DFT results

With BEEF-vdW, we obtain for germanium replacing aluminum in B2 CoAl (1 in 16) an energy of substitution of 1.10 eV. Calculations on nitrogen replacing sulfur (site 1 of 3) in monoclinic Ta4MoS3Se7 [Cm, monoclinic] (1 in 9) with r2SCAN+SOC (remark: doubtful: it includes the strain energy of another functional's geometry) yield an energy of substitution of 1.49 eV. Calculations on rhenium replacing strontium (6-fold site) in tetragonal Sr3SiO5 [P4/ncc, tetragonal] (1 in 12) with MS-PBEl (remark: doubtful: it includes the strain energy of another functional's geometry) yield an energy of substitution of 8.44 eV. Calculations on lead replacing aluminum (12-fold site) in tetragonal CaRhAl5 [P4/mmm, tetragonal] (1 in 20) with DFT (LDA) yield an energy of substitution of 0.10 eV. Calculations on tantalum replacing lead (site 1 of 2) in orthorhombic Pb3O4 [Pbam, orthorhombic] (1 in 12) with r2SCAN+rVV10 yield an energy of substitution of -6.66 eV. Calculations on silver replacing magnesium in orthorhombic MgV2O4 [Imma, orthorhombic] (1 in 4) with DFT-PBEsol yield an energy of substitution of 4.74 eV. Calculations on bismuth replacing antimony in rhombohedral Ti6CSb [R-3, rhombohedral] (1 in 4) with DFT-r2SCAN yield an energy of substitution of 1.02 eV. Calculations on substitutional tin (site 1 of 2) in 4H hexagonal Ag (1 in 36) with DFT (LDA) (remark: doubtful: it includes the strain energy of another functional's geometry) yield an energy of substitution of -0.37 eV. With BEEF-vdW, we obtain for gallium replacing indium in alpha′-Ag3In [Pm-3m, cubic] (1 in 8) an energy of substitution of 0.14 eV. With DFT-r2SCAN, we obtain for carbon replacing arsenic in orthorhombic Al3BP3As [Pmm2, orthorhombic] (1 in 4) an energy of substitution of 1.38 eV. Calculations on Ag substituting for Y (8-fold site) in Y5Si3 [P63/mcm] (1 in 30) with DFT-r2SCAN yield an energy of substitution of 1.66 eV. With BEEF-vdW, we obtain for Ba substituting for Sr in SrPdSn3 [I4mm] (1 in 5) (remark: doubtful: it includes the strain energy of another functional's geometry) an energy of substitution of -0.43 eV. Calculations on gallium replacing lead (next to 3 S and 3 Se) in rhombohedral ordered PbS0.5Se0.25Te0.25 [R-3m, rhombohedral] (1 in 16) with OFR2 (remark: doubtful: it includes the strain energy of another functional's geometry) yield an energy of substitution of 1.21 eV. Calculations on Ga substituting for Sb in Sc4CuC2Sb [P-6m2] (1 in 4) with DFT-PBEsol yield an energy of substitution of 0.43 eV. Calculations on bismuth replacing tin (5-fold site) in monoclinic ZrSnS2Se2 [Cm, monoclinic] (1 in 4) with r2SCAN+SOC (remark: doubtful: it includes the strain energy of another functional's geometry) yield an energy of substitution of 1.06 eV. Calculations on strontium replacing magnesium (2-fold site) in monoclinic MgB7 [C2/m, monoclinic] (1 in 8) with r2SCAN+SOC (remark: doubtful: it includes the strain energy of another functional's geometry) yield an energy of substitution of -0.97 eV. Calculations on silicon replacing gallium (site 1 of 2) in orthorhombic Ga2AlAs3 [C222_1, orthorhombic] (1 in 8) with r2SCAN+SOC (remark: doubtful) yield an energy of substitution of 1.72 eV. Calculations on mercury replacing aluminum (4-fold site) in hexagonal Ba4CaInAl5 [P-6m2, hexagonal] (1 in 20) with r2SCAN+SOC (remark: doubtful: it includes the strain energy of another functional's geometry) yield an energy of substitution of -0.29 eV. With SG4, we obtain for aluminum replacing gallium in alpha-AgGaO2 [R-3m, rhombohedral] (1 in 13) (remark: doubtful: it includes the strain energy of another functional's geometry) an energy of substitution of -2.74 eV. Calculations on silver replacing copper (site 2 of 3) in monoclinic SrCa2Cu9 [C2/m, monoclinic] (1 in 27) with SevenNet-0 (machine-learned potential) yield an energy of substitution of 0.03 eV. With DFT-r2SCAN, we obtain for germanium replacing gallium (site 2 of 6) in trigonal ordered Ga0.75Al0.25P0.75Sb0.25 [P3m1, trigonal] (1 in 18) an energy of substitution of 1.36 eV. With optPBE-vdW, we obtain for Ba substituting for Sr in SrYIr4 [F-43m] (1 in 4) an energy of substitution of 0.87 eV. With optPBE-vdW, we obtain for nickel replacing ruthenium in marcasite-type RuN2 (1 in 8) an energy of substitution of 0.08 eV. Calculations on indium replacing zinc (next to 4 Hf, 4 Y and 3 Zn) in rhombohedral Y2Hf3Zn2 [R3m, rhombohedral] (1 in 8) with rev-vdW-DF2 (remark: doubtful: it includes the strain energy of another functional's geometry) yield an energy of substitution of 0.14 eV. Calculations on lead replacing silicon (site 2 of 2) in tetragonal MgBeSi2P4 [I-4, tetragonal] (1 in 10) with DFT-PBEsol yield an energy of substitution of 1.30 eV. With DFT-HSE06, we obtain for chlorine replacing selenium (3-fold site) in monoclinic RbTlCdSe2 [C2/m, monoclinic] (1 in 12) an energy of substitution of 0.36 eV. With HSE06+D3(BJ), we obtain for In substituting for Nb in Ta2NbMoSe8 [P-6m2] (1 in 4) (remark: doubtful: it includes the strain energy of another functional's geometry) an energy of substitution of 3.24 eV. Calculations on gallium replacing silicon in orthorhombic ZrCoSi [Pnma, orthorhombic] (1 in 8) with DFT-HSE06 yield an energy of substitution of 1.11 eV. With DFT-HSE06, we obtain for rhodium replacing tantalum in WC-type TaN (1 in 18) an energy of substitution of 3.90 eV. Calculations on tin replacing hafnium in hexagonal HfZrNbN3 [P-6m2, hexagonal] (1 in 8) with DFT-r2SCAN (remark: doubtful) yield an energy of substitution of 6.34 eV. With DFT-PBEsol, we obtain for Pd substituting for Au in A15 V3Au [Pm-3n] (1 in 8) an energy of substitution of -0.29 eV. Calculations on lead replacing antimony in cubic RhSbSe [P2_13, cubic] (1 in 16) with DFT-HSE06 (remark: doubtful: it includes the strain energy of another functional's geometry) yield an energy of substitution of 1.52 eV.